First-principles data

1. β-phase Si3N4(0001) at coverages of 6.0 OH nm⁻² and 6.0 NH nm⁻², reaction O-H* + WF6 → O-WF5* + HF (first ligand exchange), 1.50 nm² cell: r2SCAN+rVV10 length of the newly formed W–O bond in the product 1.84 Å